Computed values

A surface Co atom (bonded to 7 Si, and to Si of the adsorbate; 0.5 Å below the adsorbate-free surface's top heavy atom) beside reacted SiH2(NHtBu)2 (split into C8H21N2Si (on Co and Si) and H (on Co and Si)) on clean Si-Co-Si trilayer-terminated CoSi2(111) (coverage 0.91 per nm²) was studied in r2SCAN+rVV10 (remark: other products may be lower), where its minimum Co–Si bond length equals 2.22 Å, its maximum bond distance r_max(Co–Si) equals 2.41 Å and its Co–Si bond length to the adsorbate equals 2.28 Å.